First-principles data

According to PBE, Sr2SbVO6 [Pm, No. 6] has a volume of 16.1 Å³ per atom.
According to r2SCAN, ordered Ge0.5Sn0.5O2 (010) [Cmmm, No. 65] (film thickness 10.0 Å) has an electron affinity of 5.96 eV.
At the WC level, In2Ga2P3As [Amm2, No. 38] shows a mean electron effective mass of 0.05 electron masses.
According to LDA, MnCu2 (0001) [P-3m1, No. 164] (film thickness 6.2 Å) (remark: doubtful) has a calculated band gap of 0.00 eV.
At the r2SCAN level, neutral interstitial Li in B3 aluminium arsenide (supercell of 54 atoms) shows a largest shift of a host atom of 0.060 Å.
At the LDA level, the (100) surface of Ti2SiGe3 [C2] (4.3 Å film) shows a work function of 4.58 eV.
At the r2SCAN+rVV10 level, the (010) surface of MgPbS2 [Pmmn] (17.1 Å film) shows an electron affinity of 3.00 eV.
At the HSE06 level, KSn2AsBr2 [P-6m2, No. 187] (remark: doubtful: the step to a band edge, which was taken from another method's bands, may not hold here) shows a calculated gap between filled and empty levels of 0.000 eV.
According to PBE+D3(BJ), an isolated sheet of ZrTiN2Cl2 [P2/m, No. 10] (2-layer) has a calculated band gap of 1.15 eV.
At the PET-MAD-S 1.6 (machine-learned potential) level, the (010) surface of TiNbSi4 [Amm2] (3.6 Å film) shows a surface energy of 2.10 J/m².
At the PET-OMat-S+D3(BJ) (machine-learned potential) level, a sheet of ScCl3 [R-3] (2 layers) shows a cleavage energy of 0.19 J/m².
According to PBE+D3(BJ), an isolated sheet of SnSSe [P21/m, No. 11] (thickness 1 layer) has an ionization potential of 6.12 eV.
According to PET-OMat-S (machine-learned potential), ordered In0.5Ga0.5Bi [P-4m2, No. 115] has a formation energy of 0.06 eV per atom.
At the LDA level, an isolated sheet of CdP2SnS6 [R-3, No. 148] (3-layer) shows a calculated band gap of 1.45 eV.
According to HSE06@PBE, a sheet of BN [P-6m2] (1 layer) has an electron affinity of 0.99 eV. In the lab, BN (cubic, F-43m) shows an electron affinity of -0.3 eV.
At the PBE level, a Mg-for-Na substitution in NaSrIn3P4 [P-43m, No. 215] (1/4 substitution) shows a substitution energy of -0.91 eV.
According to PBE, Ru2CoSn [Fm-3m] has a net magnetic moment of 0.67 μB per atom.
At the PBE+D3(BJ) level, Hf4ZrTi3S16 [P-3m1, No. 164] shows a lattice constant a of 7.059 Å and a lattice constant c of 11.34 Å.
At the r2SCAN level, PtNiSi2 [Pmn21, No. 31] (remark: doubtful) shows a density of states at the Fermi level of 0.225 states/eV per atom.
According to LDA, WMoSe2Te2 [P3m1, No. 156] has a calculated widest gap near the Fermi level of 0.574 eV and a calculated gap between filled and empty levels of 0.574 eV.
According to r2SCAN+D3(BJ), a sheet of Sn2GeSSe5 [Cm] (1 layer) has a cleavage energy of 0.30 J/m².
At the LAK level, Ge3SSeTe (010) [Cm, No. 8] (film thickness 4.0 Å) shows a calculated band gap of 1.27 eV.
At the PBEsol level, a Ti-for-Mo substitution (site 1 of 2) in molybdenum mononitride (MoN) [P63/mmc, No. 194] (-0.8% (0001) epitaxial strain, dopant fraction 1/16) shows a density of states within about 0.4 eV of the Fermi level of 0.355 states/eV per atom.
At the PBE0@PBE level, ordered Cd0.5Zn0.5Se (11-20) [P3m1, No. 156] (film thickness 6.3 Å) shows an electron affinity of 3.45 eV.
At the PBE0@PBE level, the (11-20) surface of Zn2STe [R3m] (4.0 Å film) shows an electron affinity of 2.39 eV.
At the PBEsol level, ordered Pd2Ge0.5Si0.5 [C2/m, No. 12] shows a formation energy of -0.56 eV per atom.
At the PBEsol level, Cl substituting for Te in CdTe [R3m] (under +1% of biaxial strain in the (111) plane, 12.5% Cl) shows a lattice constant a of 4.621 Å, a lattice constant c of 11.16 Å, a mean distance from the doped site to its 4 nearest neighbours of 2.802 Å and a change in volume per atom of -0.230 %.
At the PBE level, the (010) face of diniobium pentoxide (Nb2O5) [Pmmn, No. 59] (film thickness 6.5 Å) shows a surface energy of 0.60 J/m².
At the rVV10 level, an isolated sheet of ordered FeS0.5Se0.5 [P21/m, No. 11] (thickness 1 layer) (remark: doubtful) shows a work function of 4.67 eV.
According to PBEsol, the (10-10) surface of Nb2CN [R-3m] (4.5 Å film) has a work function of 4.26 eV.
According to PBE, AuCuSb2 (10-10) [P-3m1, No. 164] (film thickness 11.3 Å) has a surface energy of 0.33 J/m².
According to HSE03, TiSiC2 (11-20) [R3m, No. 160] (film thickness 6.4 Å) has an electron affinity of 3.18 eV.